Simulation summary

formula; symmetry; functional; result
Ni₂Sn₅; C2/c; DFT (r2SCAN); "wavelength (dip in reflectance) 460 nm; reflectance (dip in reflectance) 65 %"
V5CrAl2; I4/mmm; DFT (r2SCAN); "permittivity at 633 nm (ε1) 3.2; permittivity at 633 nm (ε2) 40"
Li₇N₂H; R3̄m; hybrid DFT (HSE06); "calculated least direct gap 2.43 eV; calculated band gap with spin-orbit coupling 1.66 eV"
C9H6N3O7Tb; P-1; r2SCAN+rVV10; "elastic constant (C45) 1.6 GPa; elastic constant (C46) 4.1 GPa; elastic constant (C56) 0.4 GPa"